At the vdW-DF2 level, Br1 Sb1 Sr2 (space group I4_1/amd) shows an orientationally averaged effective hole mass (harmonic average) of 0.489 mₑ, a Hill-averaged shear modulus G_H of 16.77 GPa, a Young's modulus E in the Hill approximation of 42.04 GPa, a C11 of 73.11 GPa, a C12 of 13.41 GPa and a C13 of 12.15 GPa. At the r2SCAN+SOC level, Ac1 Br2 I1 (space group Cmcm) shows an orientationally averaged effective hole mass (harmonic average) of 0.735 mₑ. At the rVV10 level, a sheet of PbBi2Po4 (space group R-3m) (1 layer) shows an orientationally averaged effective hole mass (harmonic average) of 0.328 mₑ. At the r2SCAN level, CaMgW2O8 (space group I-4) (remark: doubtful) shows an orientationally averaged effective hole mass (harmonic average) of 1.988 mₑ. According to PBEsol, Cd5 S2 Se4 Zn1 (space group P31m) has an orientationally averaged effective hole mass (harmonic average) of 0.223 mₑ, a Hill-averaged shear modulus G_H of 17.30 GPa, a Young's modulus E in the Hill approximation of 47.13 GPa, a C11 of 81.46 GPa and a C12 of 48.10 GPa. At the HSE06 level, Mg1 S1 Se2 Te1 Zn3 (space group Cm) shows an orientationally averaged effective hole mass (harmonic average) of 0.367 mₑ and a ΔH_mix relative to MgZn3Se2Te2 (Cmm2) and MgZn3Se2S2 (Cmm2) of 16.12 meV per atom. At the r2SCAN+D3(BJ) level, As1 In4 K4 P3 (space group P1) shows an orientationally averaged effective hole mass (harmonic average) of 0.914 mₑ and a ΔH_mix relative to KInP (C2/m) and KInAs (C2/m) of 1.177 meV per atom. According to HSE06, Br4 Cs2 I2 Sn1 (space group I4/mmm) (remark: doubtful) has an orientationally averaged effective hole mass (harmonic average) of 1.128 mₑ. At the vdW-DF-C09 level, a two-dimensional crystal of ordered InSe0.25S0.75 shows an orientationally averaged effective hole mass (harmonic average) of 4.308 mₑ. According to rVV10, a two-dimensional crystal of rhombohedral As2Te3 (2L) has an orientationally averaged effective hole mass (harmonic average) of 0.172 mₑ. At the LDA level, Br4 Hg1 Pb2 (space group C2/m) shows an orientationally averaged effective hole mass (harmonic average) of 0.409 mₑ. At the PBEsol level, Hg3 S4 Sn1 (space group I-42m) (remark: doubtful) shows an orientationally averaged effective hole mass (harmonic average) of 0.888 mₑ. According to vdW-DF, a sheet of In2Sb4Te9 (space group Cm) (1 layer) has an orientationally averaged effective hole mass (harmonic average) of 0.306 mₑ. At the r2SCAN level, Ag3 K1 O6 Rb2 (space group P2/m) shows an orientationally averaged effective hole mass (harmonic average) of 1.691 mₑ, a Hill-averaged shear modulus G_H of 23.37 GPa, a Young's modulus E in the Hill approximation of 60.92 GPa, a ΔH_mix relative to RbAgO2 (Pmmm) and KAgO2 (Pmmm) of 2.500 meV per atom, a Poisson's ratio ν_H in the Hill approximation of 0.303 and an isotropic aggregate V_P of 3.995 km s⁻¹. According to r2SCAN, Ca2 Mg1 S3 (space group Immm) has an orientationally averaged effective hole mass (harmonic average) of 0.542 mₑ. At the OFR2 level, Be1 Cd2 Mg1 Te4 (space group Cm) shows an orientationally averaged effective hole mass (harmonic average) of 0.298 mₑ. According to HSE06, K2 Na1 Nb1 O4 (space group I-4) (remark: doubtful) has an orientationally averaged effective hole mass (harmonic average) of 4.249 mₑ. At the r2SCAN level, Cd1 Hg2 S5 Zn2 (space group Cm) shows an orientationally averaged effective hole mass (harmonic average) of 0.292 mₑ and a ΔH_mix relative to Hg3Zn2S5 (Cm) and Cd3Zn2S5 (Cm) of 0.956 meV per atom. At the AM05 level, Au1 K1 S3 (space group C2/c) shows an orientationally averaged effective hole mass (harmonic average) of 1.411 mₑ. According to r2SCAN+rVV10, CaPb2Te3 (space group Immm) has an orientationally averaged effective hole mass (harmonic average) of 0.172 mₑ. At the r2SCAN+rVV10 level, Ge4 Ni4 Ti3 Zr1 (space group P-43m) shows an orientationally averaged effective hole mass (harmonic average) of 0.737 mₑ and a ΔH_mix relative to TiNiGe (F-43m) and ZrNiGe (F-43m) of 17.31 meV per atom. According to mTASK, a sheet of HfS2 (space group R-3m) (2 layers) has an orientationally averaged effective hole mass (harmonic average) of 0.294 mₑ. At the optB86b-vdW level, a two-dimensional crystal of Ga1 Ge1 Sb1 Se1 (space group P3m1) (1-layer) shows an orientationally averaged effective hole mass (harmonic average) of 0.122 mₑ. According to PBEsol, Bi1 La1 O6 Sr1 Zr1 (space group R3) (remark: doubtful: two programs disagree under PBEsol) has an orientationally averaged effective hole mass (harmonic average) of 2.142 mₑ, a Hill-averaged shear modulus G_H of 38.64 GPa, a Young's modulus E in the Hill approximation of 101.6 GPa, a Poisson's ratio ν_H in the Hill approximation of 0.315, an isotropic aggregate V_P of 4.658 km s⁻¹ and a polycrystalline transverse sound velocity of 2.419 km s⁻¹.